## Be2BO3Br (space group R32)
DFT (PBE) results
volume per atom: 14 Å³ per atom

## PdBi2Li8O10 (space group C2/m)
r2SCAN meta-GGA results
QTAIM atomic charge q(O): -1.31 e

## MnS3 (space group P63/mcm)
DFT (PBE) results
crystallographic density Dx: 3.45 g/cm3
E_compound − E_competing phases: 175 meV per atom
atomisation energy per atom: 3.53 eV/atom
DOS at the Fermi level: 0.34 per eV per atom

## Pt3MnO6 (space group Cmmm)
r2SCAN+U+rVV10 results
highest magnetic moment on any atom: 4.28 Bohr magnetons
saturation magnetization: 0.00 T
E(lowest non-FM order) − E(FM): -14 meV per magnetic atom